First-principles data

With r²SCAN, we obtain for Ta2BeB (P21/m) an average volume per atom of 12.0 Å³ per atom.
Calculations on the (311) facet of C15 HfFe2 with RPBE yield a RPBE-calculated nitrogen adsorption energy ΔE_N* of -2.14 eV.
With r²SCAN, we obtain for the (130) facet of orthorhombic Sr2Mn2O5 (No. 55) (remark: on (130), C next to Mn, H to O) an adsorption energy ΔE_ads of CH4 dissociated into neighboring fragments, calculated with r2SCAN of 0.13 eV.
With GGA-PBEsol, we obtain for triclinic InWO4 (No. 2) an average volume per atom of 11.9 Å³ per atom.
In the lab, Ti2N (P42/mnm) shows a density of 4.913 g/cm³ (X-ray density). Calculations on ε-Ti2N (P42/mnm) with r²SCAN yield a volumetric mass density of 4.95 g/cm^3, a decomposition energy ΔE_d (compound minus competing phases) of -50 meV/atom, a cohesive energy of 6.18 eV atom⁻¹ and a density of states at the Fermi energy of 0.45 per eV per atom.
Calculations on Cu2ZnSiSeS3 (P1) with HSE yield a calculated band gap E_g of 2.73 eV.
Calculations on tetragonal Sb2O2Te (No. 139) with r²SCAN+rVV10 yield a formation enthalpy of -0.83 eV atom⁻¹.
With r²SCAN+rVV10, we obtain for SrMg5Pt2 (Immm) a modulus of rigidity of 25 GPa and a Young's modulus of 65 GPa.
Calculations on trigonal Pt2In3 (No. 164) with r²SCAN+rVV10 yield a magnetic moment of 0.00 Bohr magnetons per atom.
With r²SCAN, we obtain for Cu6TiMoSe8 (P-42m) a modulus of rigidity of 24 GPa and a Young's modulus of 59 GPa.
Calculations on Ca3RuO6 (P21/c) with r²SCAN yield a magnetic moment of 0.20 Bohr magnetons per atom.
With r²SCAN, we obtain for the (111) facet of NaTl-type LiGa an E_vac − E_F of 3.02 eV.
Calculations on the (010) surface of ScInSe3 (Cmc21) with r²SCAN+rVV10 yield a surface energy per unit area of 0.13 J/m^2.
Calculations on monoclinic Sn3O4 (No. 14) (start: r²SCAN) with G0W0@r²SCAN yield a minimum direct G0W0 band gap (r2SCAN starting point) of 3.48 eV and an energy of the minimum direct gap above E_g in r²SCAN-based G₀W₀ of 0.06 eV.
Calculations on orthorhombic ZnBeTe2 (No. 33) with HSE yield a calculated band gap E_g of 2.76 eV.
With r²SCAN, we obtain for the (015) facet of orthorhombic Ba3Pt4As4 (No. 71) an E_vac − E_F of 3.59 eV.